Calculated properties

WMoGe2Si2 in Cmmm, (010) surface, 12.1 Å film
functional: PBE
calculated band gap: 0.00 eV

Ge5As3 in Pm-3m
functional: PBE
density of states within about 0.4 eV of the Fermi level: 0.438 states/eV per atom

WRu(11-20) in R-3m, 6.9 Å film
functional: PBE
work function: 4.24 eV

LiPSe2 in Cc
functional: PW91
hole mass (harmonic mean over directions): 0.549 m_e